Calculated properties

We ran r2SCAN on hexagonal Rb3CO3F (space group No. 176) and found that its theoretical E_gap is 4.12 eV.